1. Al3Ni2Li3O8 [R-3m]: DFT (r2SCAN) formation energy -2.51 eV/atom
2. LiB2F7 [P21]: DFT (PBE) formation energy -2.89 eV/atom
3. BiAgP2S6 [P-1]: r²SCAN+rVV10 formation energy -0.35 eV/atom
4. IrBa2H5 [P4/nmm]: DFT (r2SCAN) formation energy -0.67 eV/atom
5. Ta2NaKO6 [Fm-3m]: DFT (r2SCAN) formation energy -2.90 eV/atom
6. BiCdAu2 [P-6m2]: DFT (r2SCAN) formation energy -0.11 eV/atom
7. NaYTe2 [R-3m]: DFT (PBE) formation energy -1.34 eV/atom
8. Mn3Li5P4 [P-42m]: DFT (r2SCAN) formation energy -0.74 eV/atom
9. Ir5V3 [Amm2]: DFT (PBE) formation energy -0.50 eV/atom
10. Ga3Ni7Ta2 [P-3m1]: DFT (r2SCAN) formation energy -0.30 eV/atom
11. Rh3Te [P63/mmc]: DFT (PBE) formation energy 0.03 eV/atom
12. K3P7 [R3m]: HSEsol formation energy -0.34 eV/atom